Compound; Space group; Functional; Remark; Result
Ca2 La1 N4 Ta1; Pmn2₁; r2SCAN; signs depend on the cell's orientation; "SHG coefficient d33 12.5 pm/V; SHG coefficient d32 -4.95 pm/V; SHG coefficient d31 -4.47 pm/V"
Ga4 Sb2 Sn1 Te1; I4̄2m; r2SCAN+rVV10; -; "mean onsite force constant of the gallium atoms 121 N/m; mean onsite force constant of the tin atoms 159 N/m; mean onsite force constant of the antimony atoms 149 N/m; mean onsite force constant of the tellurium atoms 108 N/m"